monoclinic TiHfZrPb3O9 [Pm] by rSCAN => hole mass (harmonic mean over directions) 0.565 m_e
trigonal indium gallium sulfide (InGa3S4) [P3m1], Al-on-Ga substitution (site 2 of 3), 1/12 substitution by PBE+D3(BJ) => lattice constant a 3.651 Å, lattice constant c 15.72 Å, mean distance from the doped site to its 4 nearest neighbours 2.353 Å, change in volume per atom -0.071 %